{"formula": "TiTe₂ (titanium telluride)", "case": "2D sheet", "xc": "r2SCAN", "electron work function [eV]": 4.97}
{"formula": "VS₂ (vanadium sulfide)", "case": "2D sheet, -1.2% equibiaxial in-plane strain", "xc": "HSE06", "remark": "doubtful: this k-mesh is coarse for a metal", "electron work function [eV]": 5.27}
{"formula": "CrGeTe₃", "case": "2D sheet, -2.4% equibiaxial in-plane strain", "xc": "PBEsol", "electron work function [eV]": 4.54}
{"formula": "Ge", "case": "2D sheet", "xc": "PBE", "electron work function [eV]": 4.72}
{"formula": "ZrSnS2Se2", "case": "sheet, -3% biaxial strain in its plane", "xc": "PBE", "remark": "doubtful", "electron work function [eV]": 5.71}
{"formula": "VTeSe", "case": "2D sheet, at the lattice parameters of NbTeSe", "xc": "PBE", "remark": "doubtful", "electron work function [eV]": 5.00}
{"formula": "ordered FeS₀.₅Te₀.₅", "case": "2D sheet", "xc": "PBEsol", "remark": "doubtful", "electron work function [eV]": 4.34}
{"formula": "NbTe2", "case": "sheet, +2.4% biaxial strain in its plane", "xc": "rSCAN", "electron work function [eV]": 5.30}